Task: estimate the r2SCAN meta-GGA result for an O atom (bonded to 1 Ga and 2 Zn; 3.29 Å from the defect) at an O vacancy with one H 3.9 Å away (charge -1; as H on metal; the missing O was bonded to 4 Zn; the metals nearest to the vacant site are Zn at 1.6 Å, Zn at 1.8 Å, Zn at 1.9 Å, Zn at 2.1 Å and Zn at 2.9 Å) in amorphous oxide of Ga and Zn in the atomic ratio 1:2 (remark: not checked against measurements; a learned potential made the glass; it may ionize in a larger cell; metals trap two of the electrons, and in HSE06 such forms are almost never as stable as charge +1; without the cell's charged background, about 0.2 eV higher per unit of positive charge; with the core hole its sign may differ).
Answer: initial-state contribution to the O 1s binding energy shift from the average over O atoms in the defect-free film -0.13 eV and initial-state O 1s core-level shift (CLS) from the same atom's binding energy in the pristine structure -0.16 eV

Q: What does r2SCAN meta-GGA give for an O atom (bonded to 1 In and 3 Ga; 3.17 Å from the defect) at an O vacancy holding one H (charge +1; as H on metal; the missing O was bonded to 2 Ga; nearest metals Ga at 1.8 Å, Ga at 2.0 Å, Ga at 2.7 Å, In at 3.3 Å and In at 3.6 Å) in amorphous oxide of In and Ga in the atomic ratio 1:2 (remark: not checked against measurements; a learned potential made the glass; without the cell's charged background, about 0.2 eV higher per unit of positive charge; with the core hole its sign may differ)?
A: The initial-state contribution to the O 1s binding energy shift from the average over O atoms in the defect-free film is 0.90 eV and the initial-state O 1s core-level shift (CLS) from the same atom's binding energy in the pristine structure is 0.19 eV.

Task: estimate the r2SCAN meta-GGA result for an O atom (bonded to 1 In and 2 Ga; 4.00 Å from the defect) at an O vacancy (charge 0; the missing O was bonded to 3 Ga; nearest metals Ga at 1.4 Å, Ga at 1.7 Å, Ga at 2.1 Å, Ga at 3.1 Å and Ga at 3.6 Å) in amorphous oxide of In and Ga in the atomic ratio 1:5 (remark: not checked against measurements; a learned potential made the glass; with the core hole its sign may differ).
Answer: initial-state contribution to the O 1s binding energy shift from the average over O atoms in the defect-free film -0.33 eV and initial-state O 1s core-level shift (CLS) from the same atom's binding energy in the pristine structure 0.10 eV

Task: estimate the r2SCAN meta-GGA result for an O atom (bonded to 4 Zn; 2.94 Å from the defect) at an O vacancy holding one H (charge -1; as H on metal; the missing O was bonded to 4 Zn; nearest metals Zn at 1.6 Å, Zn at 1.8 Å, Zn at 2.1 Å, Zn at 2.3 Å and Zn at 3.1 Å) in amorphous Ga-Zn oxide (Ga:Zn = 1:5) (remark: not checked against measurements; a learned potential made the glass; it may ionize in a larger cell; metals trap two of the electrons, and in HSE06 such forms are almost never as stable as charge +1; without the cell's charged background, about 0.2 eV higher per unit of positive charge; with the core hole its sign may differ).
Answer: initial-state contribution to the O 1s binding energy shift from the average over O atoms in the defect-free film -0.34 eV and initial-state O 1s core-level shift (CLS) from the same atom's binding energy in the pristine structure -0.37 eV

Q: What does r2SCAN meta-GGA give for an O atom (bonded to 4 In; 3.96 Å from the defect) at interstitial H (charge -1; as H on metal; nearest metals Zn at 1.7 Å, In at 1.9 Å, Zn at 2.2 Å, Zn at 3.3 Å and In at 3.5 Å) in amorphous 5:1:6 indium-gallium-zinc oxide (remark: not checked against measurements; a learned potential made the glass; usually not the lowest form at this charge; without the cell's charged background, about 0.2 eV higher per unit of positive charge; with the core hole its sign may differ)?
A: The initial-state contribution to the O 1s binding energy shift from the average over O atoms in the defect-free film is 0.19 eV and the initial-state O 1s core-level shift (CLS) from the same atom's binding energy in the pristine structure is -0.23 eV.

Task: estimate the r2SCAN meta-GGA result for an O atom (bonded to 4 In; 2.75 Å from the defect) at an O vacancy holding two H (charge +2; as one H on metal and a hydroxyl; the missing O was bonded to 2 In, 1 Ga and 1 Zn; nearest metals Zn at 2.0 Å, In at 2.2 Å, In at 2.3 Å, Ga at 2.5 Å and In at 3.4 Å) in amorphous 1:2:1 indium-gallium-zinc oxide (remark: not checked against measurements; a learned potential made the glass; without the cell's charged background, about 0.2 eV higher per unit of positive charge; with the core hole its sign may differ).
Answer: initial-state contribution to the O 1s binding energy shift from the average over O atoms in the defect-free film 0.98 eV and initial-state O 1s core-level shift (CLS) from the same atom's binding energy in the pristine structure 0.97 eV

Q: What does r2SCAN meta-GGA give for an O atom (bonded to 1 Ga and 3 Zn; 2.85 Å from the defect) at an O vacancy holding two H (charge +2; as one H on metal and a hydroxyl; the missing O was bonded to 2 Ga and 2 Zn; nearest metals Ga at 1.9 Å, Zn at 1.9 Å, Ga at 2.4 Å, Zn at 2.5 Å and Zn at 3.3 Å) in amorphous Ga-Zn oxide (Ga:Zn = 2:1) (remark: not checked against measurements; a learned potential made the glass; without the cell's charged background, about 0.2 eV higher per unit of positive charge; with the core hole its sign may differ)?
A: The initial-state contribution to the O 1s binding energy shift from the average over O atoms in the defect-free film is 0.31 eV and the initial-state O 1s core-level shift (CLS) from the same atom's binding energy in the pristine structure is 0.33 eV.

Q: What does r2SCAN meta-GGA give for an O atom (bonded to 1 In, 1 Ga and 1 Zn; 2.35 Å from the defect) at interstitial H (charge -1; as a hydroxyl; nearest metals Zn at 2.4 Å, In at 2.7 Å, In at 2.8 Å, In at 2.8 Å and Ga at 3.4 Å) in amorphous 4:2:3 indium-gallium-zinc oxide (remark: not checked against measurements; a learned potential made the glass; it may ionize in a larger cell; metals trap two of the electrons, and in HSE06 such forms are almost never as stable as charge +1; includes a lasting rearrangement of the glass; without the cell's charged background, about 0.2 eV higher per unit of positive charge; with the core hole its sign may differ)?
A: The initial-state contribution to the O 1s binding energy shift from the average over O atoms in the defect-free film is 0.59 eV and the initial-state O 1s core-level shift (CLS) from the same atom's binding energy in the pristine structure is 0.23 eV.

Task: estimate the r2SCAN meta-GGA result for an O atom (bonded to 3 In and 1 Zn; 3.25 Å from the defect) at interstitial H (charge +1; as a hydroxyl; nearest metals Ga at 2.4 Å, Zn at 2.7 Å, In at 2.7 Å, Ga at 2.8 Å and In at 3.2 Å) in amorphous 3:2:1 indium-gallium-zinc oxide (remark: not checked against measurements; a learned potential made the glass; without the cell's charged background, about 0.2 eV higher per unit of positive charge; with the core hole its sign may differ).
Answer: initial-state contribution to the O 1s binding energy shift from the average over O atoms in the defect-free film -0.10 eV and initial-state O 1s core-level shift (CLS) from the same atom's binding energy in the pristine structure 0.16 eV

Q: What does r2SCAN meta-GGA give for an O atom (bonded to 3 Ga; 3.28 Å from the defect) at an O vacancy (charge +2; the missing O was bonded to 2 Ga and 1 Zn; nearest metals Zn at 1.5 Å, Ga at 2.1 Å, Ga at 2.9 Å, Zn at 3.1 Å and Ga at 3.3 Å) in amorphous Ga-Zn oxide (Ga:Zn = 1:1) (remark: not checked against measurements; a learned potential made the glass; includes a lasting rearrangement of the glass; without the cell's charged background, about 0.2 eV higher per unit of positive charge; with the core hole its sign may differ)?
A: The initial-state contribution to the O 1s binding energy shift from the average over O atoms in the defect-free film is 0.49 eV and the initial-state O 1s core-level shift (CLS) from the same atom's binding energy in the pristine structure is 0.20 eV.

Q: What does r2SCAN meta-GGA give for an O atom (bonded to 3 Ga; to 1 In and 3 Ga without the defect; 3.11 Å from the defect) at an O vacancy holding one H (charge -1; as H on metal; the missing O was bonded to 2 In, 1 Ga and 1 Zn; nearest metals In at 1.7 Å, Zn at 2.2 Å, Ga at 2.3 Å, In at 3.1 Å and Ga at 3.4 Å) in amorphous 2:3:1 indium-gallium-zinc oxide (remark: not checked against measurements; a learned potential made the glass; it may ionize in a larger cell; metals trap two of the electrons, and in HSE06 such forms are almost never as stable as charge +1; without the cell's charged background, about 0.2 eV higher per unit of positive charge; with the core hole its sign may differ)?
A: The initial-state contribution to the O 1s binding energy shift from the average over O atoms in the defect-free film is 0.71 eV and the initial-state O 1s core-level shift (CLS) from the same atom's binding energy in the pristine structure is -0.09 eV.

Task: estimate the r2SCAN meta-GGA result for an O atom (bonded to 4 Ga; 3.65 Å from the defect) at interstitial H (charge +1; as a hydroxyl; nearest metals Ga at 2.3 Å, Ga at 2.8 Å, Ga at 2.9 Å, Zn at 2.9 Å and Ga at 3.1 Å) in amorphous oxide of Ga and Zn in the atomic ratio 5:1 (remark: not checked against measurements; a learned potential made the glass; without the cell's charged background, about 0.2 eV higher per unit of positive charge; with the core hole its sign may differ).
Answer: initial-state contribution to the O 1s binding energy shift from the average over O atoms in the defect-free film 0.07 eV and initial-state O 1s core-level shift (CLS) from the same atom's binding energy in the pristine structure 0.05 eV

Task: estimate the r2SCAN meta-GGA result for an O atom (bonded to 3 In; 3.00 Å from the defect) at an O vacancy with one H 2.3 Å away (charge -1; as H on metal; the missing O was bonded to 3 In; the metals nearest to the vacant site are In at 1.3 Å, In at 2.0 Å, In at 2.5 Å, In at 3.7 Å and In at 3.8 Å) in amorphous oxide of In and Ga in the atomic ratio 3:1 (remark: not checked against measurements; a learned potential made the glass; the structure isn't a minimum in HSE06; it may ionize in a larger cell; metals trap two of the electrons, and in HSE06 such forms are almost never as stable as charge +1; without the cell's charged background, about 0.2 eV higher per unit of positive charge; with the core hole its sign may differ).
Answer: initial-state contribution to the O 1s binding energy shift from the average over O atoms in the defect-free film -0.74 eV and initial-state O 1s core-level shift (CLS) from the same atom's binding energy in the pristine structure -0.20 eV

Task: estimate the r2SCAN meta-GGA result for an O atom (bonded to 4 In; to 3 In without the defect; 3.66 Å from the defect) at interstitial H (charge -1; as a hydroxyl; nearest metals In at 2.4 Å, In at 2.7 Å, In at 2.8 Å, In at 2.8 Å and Zn at 3.2 Å) in amorphous In-Zn oxide (In:Zn = 5:1) (remark: not checked against measurements; a learned potential made the glass; it may ionize in a larger cell; metals trap two of the electrons, and in HSE06 such forms are almost never as stable as charge +1; includes a lasting rearrangement of the glass; without the cell's charged background, about 0.2 eV higher per unit of positive charge; with the core hole its sign may differ).
Answer: initial-state contribution to the O 1s binding energy shift from the average over O atoms in the defect-free film 0.45 eV and initial-state O 1s core-level shift (CLS) from the same atom's binding energy in the pristine structure 0.42 eV

Task: estimate the r2SCAN meta-GGA result for an O atom (bonded to 3 Ga; 3.43 Å from the defect) at an O vacancy (charge +2; the missing O was bonded to 2 Ga and 2 Zn; nearest metals Ga at 2.0 Å, Zn at 2.4 Å, Ga at 2.8 Å, Zn at 2.9 Å and Zn at 3.3 Å) in amorphous 1:4:1 indium-gallium-zinc oxide (remark: not checked against measurements; a learned potential made the glass; without the cell's charged background, about 0.2 eV higher per unit of positive charge; with the core hole its sign may differ).
Answer: initial-state contribution to the O 1s binding energy shift from the average over O atoms in the defect-free film 0.47 eV and initial-state O 1s core-level shift (CLS) from the same atom's binding energy in the pristine structure 0.13 eV

Q: What does r2SCAN meta-GGA give for an O atom (bonded to 3 In and 1 Zn; 3.41 Å from the defect) at an O vacancy with one H 2.1 Å away (charge -1; as H on metal; the missing O was bonded to 1 Ga and 2 Zn; the metals nearest to the vacant site are Zn at 1.4 Å, Ga at 1.6 Å, Zn at 2.8 Å, Zn at 3.4 Å and Zn at 3.6 Å) in amorphous InGaZnO4 (remark: not checked against measurements; a learned potential made the glass; metals trap two of the electrons, and in HSE06 such forms are almost never as stable as charge +1; without the cell's charged background, about 0.2 eV higher per unit of positive charge; with the core hole its sign may differ)?
A: The initial-state contribution to the O 1s binding energy shift from the average over O atoms in the defect-free film is -0.03 eV and the initial-state O 1s core-level shift (CLS) from the same atom's binding energy in the pristine structure is -0.11 eV.

Task: estimate the r2SCAN meta-GGA result for an O atom (bonded to 1 In, 1 Ga and 1 Zn; 2.81 Å from the defect) at interstitial H (charge +1; as a hydroxyl; nearest metals Zn at 2.2 Å, Zn at 2.4 Å, In at 2.6 Å, Zn at 2.6 Å and Ga at 2.9 Å) in amorphous In-Ga-Zn oxide (In:Ga:Zn = 1:3:2) (remark: not checked against measurements; a learned potential made the glass; without the cell's charged background, about 0.2 eV higher per unit of positive charge; with the core hole its sign may differ).
Answer: initial-state contribution to the O 1s binding energy shift from the average over O atoms in the defect-free film 0.02 eV and initial-state O 1s core-level shift (CLS) from the same atom's binding energy in the pristine structure 0.07 eV

Task: estimate the r2SCAN meta-GGA result for an O atom (bonded to 4 In and 1 Zn; to 4 In without the defect; 3.98 Å from the defect) at interstitial H (charge -1; as a hydroxyl; nearest metals Zn at 2.5 Å, Zn at 2.7 Å, In at 2.7 Å, In at 3.0 Å and In at 3.0 Å) in amorphous oxide of In and Zn in the atomic ratio 2:1 (remark: not checked against measurements; a learned potential made the glass; the structure isn't a minimum in HSE06; it may ionize in a larger cell; metals trap two of the electrons, and in HSE06 such forms are almost never as stable as charge +1; includes a lasting rearrangement of the glass; without the cell's charged background, about 0.2 eV higher per unit of positive charge; with the core hole its sign may differ).
Answer: initial-state contribution to the O 1s binding energy shift from the average over O atoms in the defect-free film 0.24 eV and initial-state O 1s core-level shift (CLS) from the same atom's binding energy in the pristine structure 0.49 eV

Q: What does r2SCAN meta-GGA give for an O atom (bonded to 3 In and 1 Zn; 3.49 Å from the defect) at an O vacancy holding two H (charge +2; as one H on metal and a hydroxyl; the missing O was bonded to 3 In and 1 Ga; nearest metals Ga at 1.8 Å, In at 2.2 Å, In at 2.5 Å, In at 2.8 Å and In at 3.6 Å) in amorphous 10:1:1 indium-gallium-zinc oxide (remark: not checked against measurements; a learned potential made the glass; includes a lasting rearrangement of the glass; without the cell's charged background, about 0.2 eV higher per unit of positive charge; with the core hole its sign may differ)?
A: The initial-state contribution to the O 1s binding energy shift from the average over O atoms in the defect-free film is 0.04 eV and the initial-state O 1s core-level shift (CLS) from the same atom's binding energy in the pristine structure is -0.23 eV.

Task: estimate the r2SCAN meta-GGA result for an O atom (neighbours Ga at 1.89 Å (which has 4 O), Zn at 2.08 Å (4 O), In at 2.15 Å (5 O), In at 2.18 Å (6 O); 2.64 Å from the defect) at an O vacancy holding one H (charge +1; as H on metal; the missing O was bonded to 2 In and 2 Zn; nearest metals Zn at 1.7 Å, Zn at 1.8 Å, In at 2.5 Å, In at 2.7 Å and Zn at 3.6 Å) in amorphous 3:1:1 indium-gallium-zinc oxide (remark: not checked against measurements; a learned potential made the glass; without the cell's charged background, about 0.2 eV higher per unit of positive charge; with the core hole its sign may differ).
Answer: initial-state contribution to the O 1s binding energy shift from the average over O atoms in the defect-free film 0.54 eV and initial-state O 1s core-level shift (CLS) from the same atom's binding energy in the pristine structure 0.44 eV

Task: estimate the r2SCAN meta-GGA result for an O atom (bonded to 2 In and 1 Zn; 3.00 Å from the defect) at an O vacancy holding one H (charge +1; as H on metal; the missing O was bonded to 1 In and 3 Zn; nearest metals In at 1.8 Å, Zn at 2.1 Å, Zn at 2.3 Å, Zn at 3.1 Å and Zn at 3.3 Å) in amorphous oxide of In and Zn in the atomic ratio 1:1 (remark: not checked against measurements; a learned potential made the glass; includes a lasting rearrangement of the glass; without the cell's charged background, about 0.2 eV higher per unit of positive charge; with the core hole its sign may differ).
Answer: initial-state contribution to the O 1s binding energy shift from the average over O atoms in the defect-free film -0.41 eV and initial-state O 1s core-level shift (CLS) from the same atom's binding energy in the pristine structure 0.24 eV

Task: estimate the r2SCAN meta-GGA result for an O atom (bonded to 2 In and 2 Zn; 3.34 Å from the defect) at an O vacancy (charge +2; the missing O was bonded to 1 In and 3 Zn; nearest metals Zn at 1.9 Å, Zn at 2.4 Å, Zn at 2.4 Å, In at 2.6 Å and Zn at 3.1 Å) in amorphous In-Ga-Zn oxide (In:Ga:Zn = 2:1:2) (remark: not checked against measurements; a learned potential made the glass; without the cell's charged background, about 0.2 eV higher per unit of positive charge; with the core hole its sign may differ).
Answer: initial-state contribution to the O 1s binding energy shift from the average over O atoms in the defect-free film 0.12 eV and initial-state O 1s core-level shift (CLS) from the same atom's binding energy in the pristine structure 0.22 eV

Q: What does r2SCAN meta-GGA give for an O atom (bonded to 1 In, 1 Ga and 1 Zn; 3.33 Å from the defect) at an O vacancy holding two H (charge +2; as one H on metal and a hydroxyl; the missing O was bonded to 3 In and 1 Zn; nearest metals In at 2.2 Å, In at 2.4 Å, Zn at 2.5 Å, In at 3.1 Å and In at 3.2 Å) in amorphous 1:3:6 indium-gallium-zinc oxide (remark: not checked against measurements; a learned potential made the glass; without the cell's charged background, about 0.2 eV higher per unit of positive charge; with the core hole its sign may differ)?
A: The initial-state contribution to the O 1s binding energy shift from the average over O atoms in the defect-free film is -0.44 eV and the initial-state O 1s core-level shift (CLS) from the same atom's binding energy in the pristine structure is 0.06 eV.

Task: estimate the r2SCAN meta-GGA result for an O atom (bonded to 2 In and 2 Zn; 2.94 Å from the defect) at an O vacancy holding two H (charge 0; as two H on metals; the missing O was bonded to 2 In and 2 Zn; nearest metals Zn at 1.8 Å, In at 2.2 Å, In at 2.4 Å, Zn at 2.6 Å and Ga at 3.3 Å) in amorphous 1:1:2 indium-gallium-zinc oxide (remark: not checked against measurements; a learned potential made the glass; with the core hole its sign may differ).
Answer: initial-state contribution to the O 1s binding energy shift from the average over O atoms in the defect-free film -0.01 eV and initial-state O 1s core-level shift (CLS) from the same atom's binding energy in the pristine structure -0.06 eV

Q: What does r2SCAN meta-GGA give for an O atom (bonded to 1 In, 1 Ga and 1 Zn; 3.95 Å from the defect) at an O vacancy holding one H (charge -1; as H on metal; the missing O was bonded to 1 Ga and 2 Zn; nearest metals Zn at 1.6 Å, Ga at 1.6 Å, Zn at 2.6 Å, Zn at 2.7 Å and Zn at 3.4 Å) in amorphous 2:1:1 indium-gallium-zinc oxide (remark: not checked against measurements; a learned potential made the glass; it may ionize in a larger cell; metals trap two of the electrons, and in HSE06 such forms are almost never as stable as charge +1; without the cell's charged background, about 0.2 eV higher per unit of positive charge; with the core hole its sign may differ)?
A: The initial-state contribution to the O 1s binding energy shift from the average over O atoms in the defect-free film is -0.14 eV and the initial-state O 1s core-level shift (CLS) from the same atom's binding energy in the pristine structure is -0.02 eV.

Q: What does r2SCAN meta-GGA give for an O atom (neighbours Zn at 1.94 Å (which has 4 O), Zn at 1.99 Å (4 O), In at 2.11 Å (5 O), In at 2.30 Å (5 O); 2.43 Å from the defect) at an O vacancy holding one H (charge +1; as H on metal; the missing O was bonded to 2 In and 2 Zn; nearest metals Zn at 2.0 Å, In at 2.2 Å, Zn at 2.3 Å, In at 2.4 Å and In at 2.8 Å) in amorphous oxide of In and Zn in the atomic ratio 1:5 (remark: not checked against measurements; a learned potential made the glass; without the cell's charged background, about 0.2 eV higher per unit of positive charge; with the core hole its sign may differ)?
A: The initial-state contribution to the O 1s binding energy shift from the average over O atoms in the defect-free film is 0.42 eV and the initial-state O 1s core-level shift (CLS) from the same atom's binding energy in the pristine structure is 0.70 eV.

Q: What does r2SCAN meta-GGA give for an O atom (bonded to 1 In and 2 Zn; 2.47 Å from the defect) at interstitial H (charge -1; as H on metal; nearest metals Zn at 1.6 Å, Zn at 1.7 Å, In at 3.0 Å, Zn at 3.0 Å and In at 3.1 Å) in amorphous oxide of In and Zn in the atomic ratio 1:3 (remark: not checked against measurements; a learned potential made the glass; the structure isn't a minimum in HSE06; usually not the lowest form at this charge; without the cell's charged background, about 0.2 eV higher per unit of positive charge; with the core hole its sign may differ)?
A: The initial-state contribution to the O 1s binding energy shift from the average over O atoms in the defect-free film is -0.48 eV and the initial-state O 1s core-level shift (CLS) from the same atom's binding energy in the pristine structure is -0.24 eV.

Task: estimate the r2SCAN meta-GGA result for an O atom (bonded to 1 In and 4 Zn; 2.81 Å from the defect) at interstitial H (charge -1; as a hydroxyl; nearest metals Zn at 2.3 Å, Zn at 2.4 Å, Zn at 2.5 Å, Zn at 2.6 Å and In at 2.8 Å) in amorphous 2:1:3 indium-gallium-zinc oxide (remark: not checked against measurements; a learned potential made the glass; metals trap two of the electrons, and in HSE06 such forms are almost never as stable as charge +1; includes a lasting rearrangement of the glass; without the cell's charged background, about 0.2 eV higher per unit of positive charge; with the core hole its sign may differ).
Answer: initial-state contribution to the O 1s binding energy shift from the average over O atoms in the defect-free film 0.16 eV and initial-state O 1s core-level shift (CLS) from the same atom's binding energy in the pristine structure -0.61 eV

Q: What does r2SCAN meta-GGA give for an O atom (bonded to 3 In and 1 Ga; 3.71 Å from the defect) at an O vacancy (charge 0; the missing O was bonded to 4 In; nearest metals In at 1.7 Å, In at 1.9 Å, In at 2.3 Å, In at 2.4 Å and Ga at 3.5 Å) in amorphous In-Ga oxide (In:Ga = 2:1) (remark: not checked against measurements; a learned potential made the glass; it may ionize in a larger cell; with the core hole its sign may differ)?
A: The initial-state contribution to the O 1s binding energy shift from the average over O atoms in the defect-free film is -0.04 eV and the initial-state O 1s core-level shift (CLS) from the same atom's binding energy in the pristine structure is -0.09 eV.

Task: estimate the r2SCAN meta-GGA result for an O atom (bonded to 1 In and 2 Zn; to 1 In and 3 Zn without the defect; 3.22 Å from the defect) at an O vacancy with one H 3.8 Å away (charge -1; as H on metal; the missing O was bonded to 1 Ga and 2 Zn; the metals nearest to the vacant site are In at 1.6 Å, In at 1.8 Å, Zn at 1.9 Å, Zn at 3.5 Å and In at 3.6 Å) in amorphous 5:1:3 indium-gallium-zinc oxide (remark: not checked against measurements; a learned potential made the glass; it may ionize in a larger cell; metals trap two of the electrons, and in HSE06 such forms are almost never as stable as charge +1; without the cell's charged background, about 0.2 eV higher per unit of positive charge; with the core hole its sign may differ).
Answer: initial-state contribution to the O 1s binding energy shift from the average over O atoms in the defect-free film -0.38 eV and initial-state O 1s core-level shift (CLS) from the same atom's binding energy in the pristine structure -0.21 eV

Task: estimate the r2SCAN meta-GGA result for an O atom (of a hydroxyl; neighbours Ga at 1.88 Å (which has 4 O), Ga at 1.94 Å (5 O); H at 0.976 Å; 0.98 Å from the defect) at interstitial H (charge +1; as a hydroxyl; nearest metals Ga at 2.4 Å, Ga at 2.5 Å, Ga at 3.0 Å, Ga at 3.1 Å and Ga at 3.2 Å) in a-Ga2O3 (remark: not checked against measurements; a learned potential made the glass; without the cell's charged background, about 0.2 eV higher per unit of positive charge; with the core hole its sign may differ).
Answer: initial-state contribution to the O 1s binding energy shift from the average over O atoms in the defect-free film 1.26 eV and initial-state O 1s core-level shift (CLS) from the same atom's binding energy in the pristine structure 2.01 eV